HfSnTeSSe2, freestanding sheet / WC (remark: doubtful) / work function φ: 5.72 eV
anticotunnite Na2S, (001) slab, film 8.3 angstroms in thickness / RPBE (remark: doubtful: it includes the strain energy of another functional's geometry) / surface energy σ: 0.32 J/m2
Cd2TiSnO6 (space group #146), neutral vacant cadmium site (site 1 of 2), pure-element reservoirs, 40-atom supercell / SevenNet-l3i5 (machine-learned potential) / formation enthalpy: 3.96 eV
ST12 Ge, (001) slab, 10.5-Å-thick slab passivated with hydrogen / DFT (LDA) (remark: doubtful: it includes the strain energy of another functional's geometry) / E_surf with the bulk solid and H2 molecules as reference states: 0.216 J/m2
TaW, (100) film, about 11 Å thick / DFT-r2SCAN / work function φ: 4.00 eV
CsCl-type TiZn / DFT-r2SCAN / theoretical band-gap energy: 0.00 eV
BAlSb2 (space group #160), neutral vacant aluminum site, pure-element reservoirs, 28-atom supercell / DFT-PBE / formation enthalpy: 0.66 eV
ScAlN2 (space group #160), neutral interstitial fluorine atom, pure-element reservoirs, 28-atom supercell / PW91 (remark: doubtful: it includes the strain energy of another functional's geometry) / formation enthalpy: -0.78 eV
MnS2 (space group #205), (001) slab, film 5.4 angstroms in thickness / DFT-PBEsol / surface energy σ: 0.97 J/m2
bct Sn (space group #139), arsenic at a substitutional site, substitution level 1/32 / PET-OMat-S (machine-learned potential) / energy of substitution: 0.23 eV
GeSi5 (space group #156), neutral vacant silicon site (site 3 of 10), 48-atom supercell, Si-rich conditions / DFT-PBE / formation enthalpy: 2.82 eV
ZrSeTe (space group #156), freestanding sheet, 1 ML / PBE+D3(BJ) / cleaving energy: 0.49 J/m2